crystal	symmetry	method	total magnetic moment per atom [μB per atom]	measured
K₂Sr₂CuO₂(CO₃)₂	Cmce	r²SCAN	0.00	-
Co4Fe5Ga3O16	Pm	r2SCAN+U	1.11	-
CaNiGe	Pnma	PBE	0.00	-
Ta₇Re₃Ni₆B₂	Amm2	PBE	0.00	-
SrAlSbTe₄	P2₁/m	r²SCAN	0.00	-
CoFeSeS₃	Pm	r²SCAN	0.17	-
CrAs₂O₇	P-1	r2SCAN+U	0.20	-
CsNaCd₂I₆	C2	HSE06	0.00	-
NaC2N3	R32	r²SCAN	0.00	-
RbBiCd₂Se₄	P-3m1	r²SCAN	0.00	-
Ta₂GaC MAX phase	P6₃/mmc	PBE	0.00	-
BaZn(CO₃)F₂	P6₃/m	r2SCAN+rVV10	0.00	-
RbFeF₃	P4/mmm	r2SCAN+U	0.00	RbFeF3 (phase not stated): saturation moment per atom 0.103 μB (1.46 K, weak spontaneous moment)
MgGeO₂(OH)₂	P2₁/c	r2SCAN+rVV10	0.00	-
VO₂F (vanadium dioxyfluoride)	P3₁	r2SCAN+U	0.00	-
CdSeO₄ (cadmium selenate)	Cmcm	r²SCAN	0.00	-